crystal  case  functional  remark  result
InGaZnO4 in the amorphous state  Zn atom (bonded to 5 O; 3.61 Å from the defect) at interstitial H (charge -1; as H on metal; nearest metals Zn at 1.7 Å, In at 1.9 Å, Zn at 2.4 Å, In at 3.1 Å and Ga at 3.5 Å)  HSE06 on r²SCAN geometries  such values missed their lab check; a learned potential made the glass; usually not the lowest form at this charge  ⁶⁷Zn quadrupolar coupling constant C_Q -17.2 MHz
gas-phase reaction Ti(OEt)4 → Ti(OH)(OEt)3 + C2H4  -  CCSD(T)//PBE0-D3(BJ)  not checked against measurements  Δ‡H at 298 K (one step) 263.2 kJ mol⁻¹
H* on clean Nb(110)  coverage 0.81 per nm²  vdW-DF2  -  closest bonding distance of adsorbate H to surface Nb 2.06 Å
SiOCH model surface of methylated a-SiO2 (2.8 Si-CH3/nm², 1.4 OH/nm²)  reaction tBuCOOH → C5H10O2(CH3)* (in which the surface's Si-C bond parts, with what it took from the surface in brackets; tBuCOOH = pivalic acid), 1.45 nm² cell, gas at 10 Pa  transition-state theory on optB88-vdW//r²SCAN+rVV10  r2SCAN+rVV10 missed its lab check on sticking probabilities; one patch of a glass that a learned potential made; the slab may have a lower form; with estimated vibrations  log10 of the net rate per site in s⁻¹ at 150 °C, ignoring competing reactions -30.2; log10 of the net rate per site in s⁻¹ at 250 °C, ignoring competing reactions -24.7; log10 of the net rate per site in s⁻¹ at 350 °C, ignoring competing reactions -21.0; log10 of the net rate per site in s⁻¹ at 450 °C, ignoring competing reactions -18.3
bare (111)-oriented rhodium surface  surface Rh atom (bonded to 9 Rh, and to N and Si of the adsorbate; 0.1 Å above the adsorbate-free surface's top heavy atom) beside reacted SiH(NMe2)3 (split into C6H18N3Si (on Rh) and H (on Rh)), coverage 1.01 per nm²  RPBE ΔSCF on r²SCAN+rVV10 geometries  its lab check passed, but had no case like this; other products may be lower  Rh 3d5/2 binding energy (referenced to the Fermi level, calibrated to one measured line) 307.18 eV; XPS chemical shift of Rh 3d5/2 from the substrate component -0.04 eV
a free-standing (010) film of 3 cation layers cut from polar orthorhombic (Pca21) HfO2  polar axis c, bare  LDA on r²SCAN+rVV10 geometries  not checked against measurements; it may have no barrier to the lower form; only metastable  surface energy per unit area (mean of both faces) 2.53 J m-2; total energy relative to the bulk m-phase (P21/c) 1432.6 meV per cation; absolute vacuum-level difference between the two surfaces 0.25 eV
Ti at the Al(111)/Ti-terminated TiN(111) coincidence interface  one solute atom per 0.90 nm², matched at 13:12 surface cells, rotated by 16.1°, TiN strained by -1.7% and -1.7%  RPBE  not checked against measurements; an idealized interface, with no sites tried inside the TiN; may depend on the cell's size  segregation energy at the most stable site, relative to a substitutional site in bulk Al (negative = favorable segregation) -0.19 eV
aqueous-phase reaction in which H2O2 oxidizes the Si-H bond of a SiH2(GeH3)-H cluster used to model SiGe  3 further explicit waters, etchant at 1 mol/L, multistep oxidation  r²SCAN-D4/SMD//B3LYP-D4  this method missed its lab check; the change with temperature is unreliable  log10 of the pseudo-first-order Eyring rate constant per bond in s⁻¹ at 80 °C and 1 mol/L etchant -2.3
zinc-blende Si0.5Ge0.5  Cu replacing Si (Cu_{Si}), an ordered alloy, charge -2, spin 1/2, about Cs symmetry, nucleus: Ge with 1 Cu at 2.32 Å and 3 Si at 2.37 to 2.42 Å, 3.72 Å from the atom with the most spin, mean of 2 alike  r²SCAN on HSE06 geometries  the isotropic part lacks core polarization  a_iso(⁷³Ge) -23.6 MHz; b(⁷³Ge) (hyperfine tensor with A∥ = a + 2b) -2.87 MHz
step in which adsorbed CH2CCHC(CH2)O and adsorbed O react to give adsorbed CH2C(O)CHCCH and adsorbed OH on Mo(110)  -  RPBE//rev-vdW-DF2  not checked against measurements  reaction energy with each species adsorbed separately 0.33 eV
dissociative (e,2e) reaction of gas-phase TaCl4(NC4H8) leading to neutral TaCl4 and structurally rearranged NC4H8⁺  ligand: pyrrolidino  PBE0-D3(BJ)//ωB97X-D3(BJ)  not checked against measurements  thermochemical onset at 0 K 8.55 eV
4H-SiC(0001) with bilayer-height steps and H termination away from the reaction site  reaction Al(CH3)3(g) → Al(CH3)2* + CH3* (dissociative adsorption; Al(CH3)2 goes to the C atom and CH3 to the Si atom) at an atom of a step's edge and a top atom bonded to it (bare C and bare Si), 2.62 nm² cell  r²SCAN+rVV10  not checked against measurements  overall reaction energy, from the separated reactants to the product -3.49 eV
RuOF4* → RuF4* + O* on Ru(0001)  -  RPBE//rev-vdW-DF2  the saddle has no imaginary mode on a rigid slab  forward barrier Ea,fwd, referenced to the adsorbed reactant 0.04 eV; saddle-point energy with respect to the gaseous reactant -2.94 eV
a-Al2O3 (7.2 OH/nm²)  bis(ethylbenzene)molybdenum adsorbed on a full inhibitor layer of butylphosphonic acid (bound by BuPO3H2 + OH* → PC4H10O3* + H2O; 5.4 per nm²), less one molecule per cell,, 1.11 nm² cell, gas at 10 Pa  transition-state theory on HSE06-D3(BJ)//r²SCAN+rVV10  not checked against measurements; crowded by its periodic images; one patch of a glass that a learned potential made; the reference layer relaxed to a lower form; the slab has a lower form; with estimated vibrations  log10 of the equilibrium fractional coverage of the molecular (non-dissociated) precursor state at 250 °C, ignoring its reactions -6.5
wurtzite CoO(0001) with 5.7 bridging OH per nm² (a model of cobalt's native oxide) versus methylated amorphous SiO2 (a model of SiOCH), with 2.8 Si-CH3 and 1.4 OH per nm²  initial uptake of bis(ethylcyclopentadienyl)ruthenium after the inhibitor acetylacetone (enol) (100 Pa; a layer with a one-molecule gap in each cell wherever it stays), precursor at 10 Pa  transition-state theory on rev-vdW-DF2//r²SCAN+rVV10 (no better than guessing on published processes)  this method missed its lab check on sticking probabilities; first steps on ideal surfaces, not a film's selectivity; one patch of a glass that a learned potential made; the limits are for a further step that takes 1 s or no time; the slab may have a lower form; this approach missed its lab check on selectivity; this method nearly closes the oxide's gap; uptake on SiOCH may be too high; uptake on oxidised Co is rough  log₁₀ of uptake rate on oxidized Co over SiOCH (lower limit, 150 °C) 5.4; upper end of the estimated range of log10 of the oxidized Co to SiOCH uptake rate ratio at 150 °C 8.3
gas-phase dissociative ionization e⁻ + NtBu → tBu + N⁺ + 2 e⁻  parent molecule: tert-butylnitrene  B2GP-PLYP-D3(BJ)//ωB97X-D3(BJ)  not checked against measurements  thermochemical onset at 0 K 17.47 eV
gas-phase reaction VOCl3 + HF → VOFCl2 + HCl  -  ωB97M(2)//PBE0-D3(BJ)  not checked against measurements; the barrier from the reactants' complex may be much higher  ΔH‡ (298 K), one step, relative to separated reactants 45.3 kJ mol⁻¹
reaction Ti(N(CH3)2)4* → Ti(CH3NCH2)(N(CH3)2)3* + H* on Al-terminated Al3Ti(110)  -  r²SCAN+rVV10//rev-vdW-DF2  the same calculation in rev-vdW-DF2 missed its lab check; the barrier may be too low, as DFT didn't follow the whole path  forward barrier Ea,fwd, referenced to the adsorbed reactant 1.39 eV; saddle-point energy with respect to the gaseous reactant -0.31 eV
gaseous YMeCl2  name: dichloro(methyl)yttrium  ωB97M-V//ωB97X-D3(BJ)  -  C(2p) character of the hole left by vertical ionisation 73 %; Y(4d) character of the hole left by vertical ionisation 6 %; Cl(3p) character of the hole left by vertical ionisation 4 %; hole-orbital RMS radius (vertical ionisation) 1.5 Å
Cl atom loss from gas-phase TaF2Cl3⁻ to give TaF2Cl2⁻  -  ωB97M-V//ωB97X-D3(BJ)  not checked against measurements  dissociation energy (T = 0 K) 4.35 eV
the product complex of the gas-phase ligand exchange ReCl5 + Si2H6 → ReHCl4 + SiH3SiH2Cl  triplet  r²SCAN-D4//ωB97X-D3(BJ)  not checked against measurements; strong spin-orbit coupling is left out  ΔH(298 K) relative to separated reactants -46.9 kJ mol⁻¹
bond-breaking step that turns adsorbed CH3CCHC(CH3)O into adsorbed CH3CCHCCH3 plus oxygen adatom on Al/Sc-terminated Al3Sc(111)  -  harmonic transition-state theory on rev-vdW-DF2  this method missed its lab check on barriers  log10 of the forward rate coefficient in s⁻¹ at 200 °C 7.4; log10 of the forward rate coefficient in s⁻¹ at 300 °C 8.4; log10 of the forward rate coefficient in s⁻¹ at 400 °C 9.1; log10 kb (s⁻¹ per site, unit coverages) at 300 °C -6.9
initially clean Si(111)-(2×2) adatom–rest-atom surface after adsorption of 5.2 H atoms per nm²  removal of one surface atom as SiH(g), 1.53 nm² cell  RPBE//r²SCAN+rVV10  not checked against measurements; a rebuilt layer, which a real surface needn't reach; an upper bound  E_rem, lowest value among the sites found, any ligands sourced from the surface 4.47 eV
free-standing wurtzite (P6_3mc) GaN(0001) slab with 10 cation layers  2×2 cell, with 3 × (OH⁻ added on the positive face and H⁺ added on the negative face) per 35 Å² cell  r²SCAN+rVV10  not checked against measurements; sensitive to the arrangement of H; the k-mesh can miss a band edge  surface ionization energy at the positive end of the polarization 6.92 eV; ionization energy of the negative polar surface 3.84 eV; P+ surface electron affinity 4.93 eV; electron affinity (negative polarization face) 1.86 eV; calculated bandgap (counting any surface states) 1.99 eV